A Cl atom (bonded to 3 W of the surface; one of 3 alike) of the adsorbed product of the step TiCl2* → TiCl* + Cl* (earlier: TiCl4 dissociates at its bond to Cl, then the fragment gives Cl to the face) on uncovered (110) face of tungsten (areal coverage of 0.88 per square nanometer) was studied in RPBE ΔSCF on r2SCAN+rVV10 geometries (remark: its lab check passed, but had no case like this; the product may have lower forms), where its Cl 2p3/2 core-level binding energy (CLBE, Fermi-level reference, aligned to one measured peak) equals 199.62 eV.